compound; space group; case; method; remark; result
Pca2₁ HfO2 with Ca on 6.25% and W on 6.25% of the cation sites; -; stress-free, one quasi-random Hf28Ca2W2O64 cell, uniform polarization reversal through the tetragonal structure; HSE06 on r2SCAN+rVV10 geometries; -; calculated band gap (at the transition state) 4.16 eV
zinc-blende InP; F-43m; Sn on In's site next to interstitial H, in its lowest form at each charge; r2SCAN; the pair may not be bound; "lowest eigenvalue of the elastic dipole tensor in charge state +2, with the Fermi level at the VBM (positive for lattice expansion) 6.2 eV; elastic dipole P_mid (intermediate eigenvalue, positive for outward expansion of the crystal), charge +2, EF = VBM 6.4 eV; highest elastic dipole principal value for the defect with charge +2, Fermi level at the top of the valence band (expansion positive) 9.6 eV"
t-phase Hf0.5Zr0.5O2 (P42/nmc) with 3.12% Sr (cation-site basis) and 1.56% compensating O vacancies (O-site basis); -; clamped to the polar phase's (111) plane at -3% biaxial strain, in its own lowest orientation, one quasi-random Zr16Hf15SrO63 cell; HSE06 on r2SCAN+rVV10 geometries; "not checked against measurements; the tetragonal cell is distorted, and is tetragonal only on average"; "HOMO energy relative to the polar Pca2_1 film, anion-aligned 0.00 eV; conduction band minimum relative to that of the polar Pca21 film (aligned at the anions) 0.18 eV"
cubic BAs; F-43m; interstitial K; DD-RSH-CAM; "the carriers may be the host's own; a lower state may be missing; a further charge may be stable; this method missed its lab check"; single stable charge state of the dopant 1 e